Crystal; Symmetry; Case; Theory; PBEsol energy relative to the mixture of competing phases [meV/atom]
MoB2O6; P1, no. 1; compare: mixture; PBEsol against the same mixture relaxed again; 39
Zr2AgB3; R-3m; compare: mixture; PBEsol against the same mixture relaxed again; 44